Calculated properties

| formula | case | method | E_kin,⊥ of the F atom at 4.15 fs [eV] | E_kin,⊥ of the F atom at 8.45 fs [eV] | E_kin,⊥ of the F atom at 12.41 fs [eV] | E_kin,⊥ of the F atom at 18.17 fs [eV] | E_kin,⊥ of the F atom at 26.01 fs [eV] | E_kin,⊥ of the F atom at 34.91 fs [eV] |
|---|---|---|---|---|---|---|---|---|
| rearranged form of bare monoclinic HfO2(001), then modified (O replaced by 2 F: 8.5 per nm²) | recoil ejection of F from the surface, kick along the outward normal to the F atom, which has 3 F-Hf bonds to the surface and lies 2.54 Å below the highest atom, 1.06 nm² cell at 0 K, one trajectory after a recoil of 16.88 eV | r2SCAN molecular dynamics | 16.22 | 14.06 | 10.31 | 5.66 | 3.56 | 2.47 |